DFT results

With r²SCAN+rVV10, we obtain for Tl2AgU2Se6 (space group C2/m) an average Bader volume per Tl atom of 31.5 Å^3, an average Bader volume per Ag atom of 20.9 Å^3, an average Bader volume per U atom of 20.1 Å^3 and an average Bader volume per Se atom of 33.3 Å^3.

Calculations on Au1 Ir2 Mg2 Sc5 (space group P4/mbm) with r2SCAN yield an average Bader volume per Sc atom of 13.1 Å^3, an average Bader volume per Mg atom of 15.8 Å^3, an average Bader volume per Ir atom of 39.1 Å^3 and an average Bader volume per Au atom of 35.2 Å^3.

Calculations on As3 Ge2 Si1 (space group C2/m) with r²SCAN+rVV10 yield an average Bader volume per Ge atom of 19.6 Å^3, an average Bader volume per Si atom of 15.3 Å^3 and an average Bader volume per As atom of 28.6 Å^3.

With r2SCAN, we obtain for Au3 La1 Si1 (space group I4mm) an average Bader volume per La atom of 21.6 Å^3, an average Bader volume per Au atom of 23.5 Å^3 and an average Bader volume per Si atom of 12.6 Å^3.

Calculations on NpBPO (space group Pmc21) with r2SCAN yield an average Bader volume per Np atom of 22.8 Å^3, an average Bader volume per B atom of 6.6 Å^3, an average Bader volume per P atom of 24.2 Å^3 and an average Bader volume per O atom of 13.4 Å^3.

Calculations on Ge1 O2 Rb2 S1 (space group P-1) with r2SCAN yield an average Bader volume per Rb atom of 27.8 Å^3, an average Bader volume per Ge atom of 9.9 Å^3, an average Bader volume per O atom of 18.5 Å^3 and an average Bader volume per S atom of 38.4 Å^3.

With r²SCAN+rVV10, we obtain for C8H10N4 (space group P21/c) an average Bader volume per C atom of 9.2 Å^3, an average Bader volume per H atom of 4.0 Å^3 and an average Bader volume per N atom of 16.1 Å^3.

Calculations on Rh2 Ru1 Zn1 (space group P4/mmm) with r2SCAN yield an average Bader volume per Ru atom of 13.4 Å^3, an average Bader volume per Rh atom of 14.8 Å^3 and an average Bader volume per Zn atom of 11.0 Å^3.